* cubic silver niobate: DFT-LDA (remark: doubtful: it includes the strain energy of another functional's geometry) formation energy from the elements -2.12 eV per atom
* gadolinium tin carbide Gd₃SnC (space group Pm-3m): SevenNet-0 (machine-learned potential) formation energy from the elements -0.65 eV per atom
* Li₅O₅Sb (space group C2/m), +1.5% uniaxial strain along [001]: DFT (PBEsol) first-shell Li bond distance (max.) 2.229 angstrom, average Poisson strain -0.224 %
* ZrSiO4 (space group P21), on the lattice of GeSiO4: DFT (PBEsol) average nearest-neighbor distance ⟨d_NN⟩ 1.732 angstrom, average nearest-neighbor distance at the 4-coordinate Zr site 1.961 angstrom
* GeSi (space group Pmma), -1% biaxial strain in the (100) plane: DFT (PBEsol) first-shell Ge bond distance (max.) 2.428 angstrom, lattice strain Δd/d_0 of the (100) planes 0.512 %
* magnesium cadmium telluride MgCdTe₂ (space group P-4m2), -2.4% uniaxial strain along [001]: PBE+D3(BJ) elastic strain energy 1.116 meV atom⁻¹, uniaxial tensile stress (negative in compression) -0.385 GPa
* GeMgO₂ (space group Cmc2₁), +1.5% uniaxial strain along [010]: DFT-LDA effective mass of electrons 0.40 m_e
* L12 Fe₃Pt, +1% biaxial strain in the (001) plane: DFT (PBEsol) total magnetic moment per atom 2.10 μB/atom; vs expt.: unstrained Fe3Pt (Cu3Au type, Pm-3m): saturation moment per atom 2.24 μB (0 K, ordered state)
* Sc5N4P (space group I4/m), +0.75% biaxial strain in the (001) plane: DFT (PBE) length of lattice vector a 7.443 angstrom, c 4.742 angstrom, ρ 3.941 g/cm3, average nearest-neighbor distance ⟨d_NN⟩ 2.218 angstrom, shortest P–neighbor distance in the first coordination shell 2.371 angstrom, first-shell P bond distance (max.) 2.528 angstrom
* rhombohedral RbGeI3 (space group R3m), +3% biaxial strain in the (10-10) plane, other dimensions held: PET-MAD-S 1.6 (machine-learned potential) elastic strain energy 4.484 meV atom⁻¹, mean in-plane normal stress in the tension-positive convention 0.510 GPa
* gadolinium oxybromide (GdOBr) (space group P4/nmm), -3% biaxial strain in the (001) plane, other dimensions held: PBE+D3(BJ) average nearest-neighbor distance ⟨d_NN⟩ 2.528 angstrom, shortest Br–neighbor distance in the first coordination shell 3.102 angstrom, first-shell Br bond distance (max.) 3.997 angstrom
* RuAu₄ intermetallic (space group R-3m), +0.75% biaxial strain in the (0001) plane: DFT (PBE) total magnetic moment per atom 0.21 μB/atom